We ran hybrid DFT (HSE06) on Ru2FeAl [Fm-3m] (biaxially strained by -1.6% in the (110) plane) (remark: not the ground state) and found that its DOS near EF (about ±0.2 eV) is 0.529 states/eV per atom, its spin polarisation near the Fermi level is 69.61 % and its largest single-site spin moment (m_max) is 3.359 μ_B.
When Ru3Co2 [I4/mmm] (uniaxial [001] strain of -1.2%) is calculated with PET-OMat-S (machine-learned potential), the elastic strain energy is 1.477 meV atom⁻¹ and the uniaxial normal stress (compression negative) is -3.190 GPa.
We ran DFT (PBEsol) on ordered GeS0.5Te0.5 [Pmc2_1] (remark: doubtful: the gap is so narrow that the bands may be inverted) and found that its conduction-band effective mass is 0.15 m0.
When CsKTeF6 [P312] (+3.6% shear strain between [0001] and [11-20]) is calculated with HSE06+BSE, the electron–hole binding energy of the lowest direct excitonic state is 2.199 eV, the lowest optically allowed excitonic transition energy is 3.223 eV, the strong optical absorption onset E_onset at 10 μm⁻¹ is 3.159 eV, the spectral reflectance at 589 nm is 5.426 % and the 589 nm refractive index is 1.607.